DFT results

Calculations on a (001)-oriented surface of tetragonal Ca2F7Rb3 (space group I4/mmm) with r²SCAN yield a surface energy of 0.23 J/m2. Calculations on tetragonal NiZn4 (space group I4/m) with r²SCAN yield a density of 8.26 g/cm³, an energy above competing phases of 47 meV/atom, a cohesive energy of 2.23 eV/atom and a states at Fermi level of 0.23 per eV per atom.